Q: What does hybrid DFT (HSE06) give for an ultrathin sheet of BiSbSe₂Te (space group R3m) (3 layers thick) (remark: doubtful: the run may have ended in a false, metastable or unconverged electronic or spin state)?
A: The valence band maximum below the vacuum level is 5.47 eV.

Q: What does DFT-PBEsol give for the (110) facet of CoCu₂ (space group I4/mmm) (6.9 Å thin film)?
A: The electron work function is 4.70 eV.

Task: estimate the SCAN result for a sheet of Ga6Se3Te2S (remark: doubtful).
Answer: valence band maximum below the vacuum level 6.04 eV

Q: What does DFT (LDA) give for ordered MoS₀.₅Se₁.₅ (space group Cm) (remark: doubtful: it includes the strain energy of another functional's geometry)?
A: The ΔEf is -0.82 eV atom⁻¹.

Q: What does DFT-PBE give for HfZrSi₂O₈ (space group I-4m2)?
A: The V/N is 11.1 Å^3/atom.

Task: estimate the DFT-PBEsol result for the (010) facet of SnSi₂CGe₂ (space group Imm2) (5.8 Å thin film).
Answer: electron work function 4.86 eV

Task: estimate the DFT-PBEsol result for the (001) surface of CoF2 (space group P42/mnm) (6.4 Å film).
Answer: avg. NN distance rNN 1.919 Å, extent of the slab's atomic coordinates along the surface normal 4.791 Å and closest atom–atom distance 1.870 Å

Task: estimate the MACE-MPA-0+D3(BJ) (machine-learned potential) result for MgSn₅O₆ (space group Pm) (remark: without LO-TO splitting).
Answer: highest phonon wavenumber at q = 0 (without LO–TO splitting) 561 1/cm

Q: What does DFT-PBE give for HfWTe₈ (space group P422) (remark: without LO-TO splitting)?
A: The highest phonon wavenumber at q = 0 (without LO–TO splitting) is 172 1/cm.

Q: What does vdW-DF-cx give for an ultrathin sheet of trigonal indium sulfide (space group P-3m1) (3 layers thick)?
A: The electron affinity is 6.12 eV.

Task: estimate the DFT (r2SCAN) result for ZrTi₂GeO₈ (space group Pm) (remark: doubtful).
Answer: direction-averaged hole mass mh (harmonic mean) 4.524 m_0

Task: estimate the DFT-PBEsol result for the point defect Ru_Fe in FeCu₄Al₅ (space group P4/mmm) (on 1 of 4 sublattice sites).
Answer: D(E) averaged from about 0.4 eV below to about 0.4 eV above EF 0.308 states/eV per atom

Task: estimate the revPBE result for the (110) facet of zinc-blende aluminum nitride (10.8 Å thin film).
Answer: electron affinity 2.79 eV
As measured, AlN (phase not stated) has an electron affinity of 1.9 eV (clean surface, approximate).

Q: What does DFT-PBE give for an ultrathin sheet of HfTiSi₂Te₈?
A: The ΔEf is -0.38 eV atom⁻¹.

Task: estimate the DFT-PBEsol result for the point defect As_Ge (site 3 of 4) in ordered Sn₀.₁₂₅Si₀.₃₇₅Ge₀.₅ (space group P3m1) (on 1 of 16 sublattice sites).
Answer: length of lattice vector a 4.031 Å, lattice parameter c 13.20 Å, mean dopant-site bond length (CN = 4) 2.499 Å and change in average atomic volume 0.381 %

Task: estimate the DFT (LDA) result for the neutral point defect V_Y in yttrium oxide (space group P6/mmm) (cell size N_atoms = 30).
Answer: calculated widest DOS gap near the Fermi level EF 2.371 eV and calculated occupied-unoccupied gap 0.000 eV
When undoped Y2O3 (Ia-3) is measured, the band gap is 5.6 eV (approximate).

Q: What does hybrid DFT (HSE06) give for an ultrathin sheet of MoSeTe (space group P6₃mc) (1-layer-thick film)?
A: The calculated E_gap is 1.87 eV.

Q: What does DFT-PBE give for the (110) surface of RuNi2Si6 (space group Immm) (6.3 Å film)?
A: The avg. NN distance rNN is 2.340 Å, the extent of the slab's atomic coordinates along the surface normal is 4.495 Å and the closest atom–atom distance is 2.321 Å.

Task: estimate the PBE0@PBE result for corundum-type indium oxide (space group R-3c).
Answer: calculated E_gap 3.17 eV
Experimentally, it has a band gap of 3.0 eV (corundum type, approximate).

Task: estimate the PET-MAD-S 1.6 (machine-learned potential) result for the (100) facet of ordered TiSi₀.₅Ge₀.₅ (space group C2/m) (8.7 Å thin film).
Answer: surface energy γ 1.02 J/m^2

Q: What does hybrid DFT (HSE06) give for a (001)-oriented film of potassium iodide (approx. thickness 10 Å, Cs instead of the outermost K)?
A: The valence band maximum below the vacuum level is 5.46 eV.

Task: estimate the rev-vdW-DF2 result for an ultrathin sheet of CuPbO₂ (space group P4mm) (1-layer-thick film) (remark: doubtful).
Answer: electron work function 5.51 eV

Q: What does DFT-PBE give for dhcp lanthanum (space group P6₃/mmc)?
A: The length of lattice vector a is 3.771 Å, the lattice parameter c is 12.15 Å, the theoretical density is 6.169 g/cm^3, the avg. NN distance rNN is 3.736 Å and the closest atom–atom distance is 3.736 Å.
When it is measured, a = 3.77, c = 12.16 Å (α, hexagonal, 293 K) and the density is 6.19 g/cm³ (α).

Q: What does DFT (LDA) give for the (110) facet of copper (space group Fm-3m) (11.3 Å thin film) (remark: doubtful: it includes the strain energy of another functional's geometry)?
A: The surface energy γ is 2.09 J/m^2.
Experiment gives Cu (Fm-3m) a mean surface energy of 1.67 J/m² (solid-vapour, used for boundary data at 1065 C).